First-principles data

When an O atom (bonded to 3 In and 1 Zn; 3.24 Å from the defect) at interstitial H (charge -1; as H on metal; nearest metals In at 1.8 Å, In at 2.1 Å, Ga at 2.9 Å, In at 3.6 Å and In at 3.7 Å) in a-InGaZnO (In:Ga:Zn = 10:1:1) is calculated with r²SCAN (remark: not checked against measurements; a learned potential made the glass; usually not the lowest form at this charge; without the cell's charged background, about 0.2 eV higher per unit of positive charge; with the core hole its sign may differ), the O 1s binding energy shift in the initial-state approximation, relative to the O mean in the pristine film is -0.26 eV and the O 1s BE shift (initial state only, same atom, defective minus pristine) is 0.26 eV. When the gas-phase reaction AlH3(NH2Me) → AlH3 + MeNH2 is calculated with a collision-limit estimate on PBE0-D3(BJ) (remark: not checked against measurements), the log10(k∞,max/s⁻¹) at 200 °C is 2.8, the log10(k∞,max/s⁻¹) at 300 °C is 5.3 and the log10(k∞,max/s⁻¹) at 400 °C is 7.0. When gaseous ZrCl2I (name: dichloroiodozirconium) is calculated with ωB97M-V//ωB97X-D3(BJ) (remark: not checked against measurements; a ground state's spin is unsure), the adiabatic electron affinity is 1.60 eV. We ran scalar-relativistic CCSD(T) on an isolated system of one neutral scandium atom and one neutral indium atom (lowest-lying state found, measured from the free-atom dissociation limit) (remark: not checked against measurements) and found that its potential energy of interaction with the atoms 2.4 Å apart is -0.005 eV and its potential energy of interaction with the atoms 2.6 Å apart is -0.547 eV. When an In atom (neighbours O at 2.12, 2.17, 2.17, 2.22, 2.26 and 2.27 Å; nearest metal Ga at 2.97 Å) in amorphous form of InGaZnO$_4$ (defect-free, melt-quenched sample 8) is calculated with LAK ΔSCF on r2SCAN geometries (remark: not checked against measurements; a learned potential made the glass), the In 3d core-level binding energy shift relative to the In average in the defect-free film is 0.31 eV. When the recoil ejection of F from the surface of (111) face of silicon with every top atom singly terminated by hydrogen and a subsequent HF loading of 0.9 nm⁻² (outermost F atom with 1 F-Si bond to the surface, recoil along the outward surface normal, 1.15 nm² cell, 0 K) is calculated with r²SCAN, the length of the F-Si bond anchoring it to the surface prior to recoil is 1.63 angstrom and the Bader partial charge on the recoil fluorine atom before it is kicked is -0.86 e. When the O_Si defect in the topmost plane of the Si-terminated (111) surface of CoSi$_2$ (optimized geometry has O off its nominal site) is calculated with r2SCAN+rVV10 on rescaled rev-vdW-DF2 geometries (remark: the same calculation in rev-vdW-DF2 missed its lab check on pure metals; the thin clean slab is slightly more stable with its upper planes slid), the substitution energy ΔE$_{sub}$ (O reservoir: H$_2$O gas minus H$_2$, Si reservoir: solid Si) is 1.51 eV. We ran r2SCAN+rVV10 on C2H6 adsorbed on Si0.5Ge0.5(100)-(2×1), with one H on each dimer atom (coverage 0.82 per nm², intact) (remark: one random arrangement of the alloy) and found that its surface deformation energy is 0.00 eV, its adsorbate contribution to the deformation energy is 0.00 eV, its adsorbate-surface interaction energy E$_{int}$ at the adsorbed geometry is -0.20 eV and its nonlocal dispersion contribution to the adsorption energy is -0.16 eV. When the H$_{\mathrm{i}}$-H$_{\mathrm{i}}$ complex in monoclinic hafnium dioxide (P2$_1$/c, No. 14) (total magnetic moment 1 μB for q = -1 and 0 μB for q = -2, metastable configuration at q = -1) is calculated with HISS (remark: one charge is never the lowest (negative U); it has rearranged away from the named sites; the pair isn't bound at some charges; the host also self-traps holes; such values missed their lab check), the photoluminescence linewidth at 0 K for recombination of a valence-band hole with the defect in charge state -2 is 0.56 eV. We ran r²SCAN on an O atom (bonded to 3 In and 1 Ga; 2.87 Å from the defect) at interstitial H (charge -1; as H on metal; nearest metals In at 1.8 Å, In at 2.2 Å, Ga at 2.3 Å, In at 2.6 Å and Ga at 3.5 Å) in amorphous In-Ga oxide (In:Ga = 2:1) (remark: not checked against measurements; a learned potential made the glass; usually not the lowest form at this charge; without the cell's charged background, about 0.2 eV higher per unit of positive charge; with the core hole its sign may differ) and found that its O 1s binding energy shift in the initial-state approximation, relative to the O mean in the pristine film is 0.37 eV and its O 1s BE shift (initial state only, same atom, defective minus pristine) is 0.29 eV. We ran PBE0-D3(BJ)//ωB97X-D3(BJ) on the gas-phase dissociative electron attachment e⁻ + Ga(acac) → Ga + acac⁻ (acac: acetylacetonato) (remark: not checked against measurements) and found that its thermodynamic threshold (T = 0 K) is 1.56 eV. We ran GGA-PBEsol on the Al$_{\mathrm{Ta}}$ defect in body-centered cubic tantalum metal (remark: this method missed its lab check) and found that its hydrostatic strain-induced shift in formation energy at ΔV/V = -1.5% is -37 meV, its hydrostatic strain-induced shift in formation energy at ΔV/V = +1.5% is 32 meV, its ΔE$_f$ at -2% biaxial strain in the (110) plane is -81 meV, its ΔE$_f$ at +2% biaxial strain in the (110) plane is 15 meV, its change in defect formation energy at -1% strain under uniaxial stress along [100] is -11 meV and its change in defect formation energy at +1% strain under uniaxial stress along [100] is 2 meV.